Task: estimate the r2SCAN+rVV10 result for orthorhombic NaSi₂N₃ in Imm2.
Answer: total magnetic moment per atom 0.0 μ_B/atom

Task: estimate the r2SCAN result for hexagonal LaPd₃Au₂ in P6/mmm.
Answer: total magnetic moment per atom 0.0 μ_B/atom

Task: estimate the r2SCAN+rVV10 result for tetragonal Hg₃₂Be₇RhSe₄₀ in P4̄.
Answer: total magnetic moment per atom 0.0 μ_B/atom

Task: estimate the r2SCAN+U result for monoclinic CaLaNiTaO₆ in Pc.
Answer: total magnetic moment per atom 0.0 μ_B/atom

Task: estimate the r2SCAN result for monoclinic LuAM.
Answer: total magnetic moment per atom 0.0 μ_B/atom

Q: What does r2SCAN+U give for triclinic LiMg₃Ti₇PO₁₆ in P1?
A: The total magnetic moment per atom is 0.0 μ_B/atom.

Task: estimate the r2SCAN result for monoclinic W₂Pd in C2/m.
Answer: total magnetic moment per atom 0.0 μ_B/atom

Task: estimate the optB88-vdW result for Ta4Nb4InSe3 in P4mm.
Answer: total magnetic moment per atom 0.0 μ_B/atom

Q: What does r2SCAN+rVV10 give for cubic Mg₃GeS₄ in Pm3̄m?
A: The total magnetic moment per atom is 0.0 μ_B/atom.

Task: estimate the r2SCAN result for cubic quadruple perovskite CaMn₇O₁₂.
Answer: total magnetic moment per atom 1.4 μ_B/atom

Q: What does r2SCAN give for orthorhombic samarium oxycarbonate (Sm₂O₂(CO₃)) in Cmcm (remark: 4f moments left out)?
A: The total magnetic moment per atom is 0.0 μ_B/atom.

Q: What does r2SCAN give for ThIr in Cmcm?
A: The total magnetic moment per atom is 0.0 μ_B/atom.